DFT results

When H2 adsorbed on amorphous HfO2 with 6.7 OH per nm², carrying the product of WCl5 → WCl4* + Cl* (1.19 nm² cell, gas at 10 Pa) is calculated with transition-state theory on rev-vdW-DF2//r²SCAN+rVV10 (remark: not checked against measurements; one patch of a glass that a learned potential made), the base-10 logarithm of the equilibrium fractional coverage of the intact adsorbate at 250 °C, without reactions is -8.5.